Simulation summary

* AuTh [Cmcm], +0.5% biaxial strain parallel to (001): rVV10+SOC D(E) averaged from about 0.2 eV below to about 0.2 eV above E$_{F}$ 1.093 states/eV per atom, average Fermi velocity 2.966 10⁵ m/s
* MoWGeSi$_{3}$ [Amm2], uniaxial strain ε = +2% along [100]: DFT (PBE) E(ε) − E(0) 6.614 meV atom⁻¹, σ$_{uniaxial}$ (tensile > 0) 7.527 GPa
* NbWO$_{4}$ [Cmmm], using the WTiO$_{4}$ cell parameters: revPBE D(E) averaged from about 0.2 eV below to about 0.2 eV above E$_{F}$ 0.539 states/eV per atom
* ZnCd$_{2}$STe$_{2}$ [P3m1]: r2SCAN+D3(BJ) bulk modulus 48 GPa